Calculations on the first intermediate in the aqueous cleavage of the Si-Si bond of SiHF2-SiH3 (a cluster model of silicon) by OH⁻ (3 further explicit waters, etchant at 1 mol/L, associative path; at this point: adduct) with B3LYP-D4/C-PCM yield a Si–Si(leaving group) distance of 2.358 angstrom, a length of the new Si-O bond of 1.701 angstrom and an angle between the newly formed bond and the leaving-group bond of 119 °.
With B3LYP-D4/C-PCM, we obtain for the third transition state in the aqueous cleavage of the Si-Si bond of SiF3-SiH3 (a cluster model of silicon) by HF2⁻ (3 further explicit waters, etchant at 1 mol/L, associative path; at this point: Si-Si breaks and H transfer) a Si–Si(leaving group) distance of 3.161 angstrom and an absolute value of the imaginary frequency of 132 cm⁻¹.
Calculations on gaseous Si(SiMe3)Cl2⁻ (singlet, anion of: dichloro(trimethylsilyl)silicon) with ωB97X-D3(BJ) yield a Si–Si distance of 2.358 angstrom, a center-to-ligand Si-Cl separation of 2.214 angstrom, a Cl-Si-Cl angle (at the central atom) of 99 degrees and a Cl-Si-Si angle (at the central atom) of 92 degrees.
With B3LYP-D4/C-PCM, we obtain for the second intermediate in the aqueous cleavage of the Si-Si bond of Si(SiH3)2F-SiH3 (a cluster model of silicon) by OH⁻ (3 further explicit waters, etchant at 1 mol/L, associative path; at this point: with the bond broken and a new group on the center) a Si–Si(leaving group) distance of 4.085 angstrom, a length of the new Si-O bond of 1.642 angstrom and an angle between the newly formed bond and the leaving-group bond of 47 °.